{"formula": "LaBi2O4I", "sg": "P4/mmm", "case": "gap: HSE06, wavelength: 589, thickness: 500", "xc": "r2SCAN+D4 with independent particles and HSE06's gap, where absorption reaches 1 per μm", "remark": "by direct transitions alone, 0.47 eV above the indirect gap", "photon energy at which the absorption coefficient reaches 1 μm⁻¹ [eV]": 2.53}
{"formula": "orthorhombic ThTeF2", "sg": "Pmmn, #59", "case": "gap: HSE06, wavelength: 500, thickness: 500", "xc": "r2SCAN+D4 with independent particles and HSE06's gap, where absorption reaches 1 per μm", "remark": "by direct transitions alone, 0.15 eV above the indirect gap", "photon energy at which the absorption coefficient reaches 1 μm⁻¹ [eV]": 2.26}